monoclinic Ca2FeTaO6 (P21/m) / r2SCAN+U / bulk modulus B_0: 173 GPa